Computed values

compound, space group, theory, ε_2 at 0.5 eV excluding the intraband (Drude) term, ε_2 at 0.75 eV excluding the intraband (Drude) term, ε_2 at 1 eV excluding the intraband (Drude) term, ε_2 at 1.25 eV excluding the intraband (Drude) term, ε_2 at 1.5 eV excluding the intraband (Drude) term, ε_2 at 2 eV excluding the intraband (Drude) term
Mg8Cu2In, C2/m, r2SCAN, 146, 89, 54, 41, 27, 14